formula; space group; case; theory; result
MoSTe; Cm; -; PBE0@PBE; "calculated widest band gap in the vicinity of the Fermi level 1.854 eV; calculated E_LUMO − E_HOMO 1.854 eV"
L12 YAl3; Pm-3m; -; r2SCAN meta-GGA; density of electronic states g(E) within roughly 0.4 eV on either side of the Fermi level 0.287 states/eV per atom
tetragonal sodium carbide; I4_1/acd; (110) face, 9.5 Å slab; DFT (PBE); calculated min. direct gap 3.359 eV
2H-MoSSe; -; neutral molybdenum-on-sulfur antisite, calculated in a cell of 24 atoms; rev-vdW-DF2; "net μ_spin per cell 2.004 μB; largest single-site spin moment (m_max) 1.549 μB"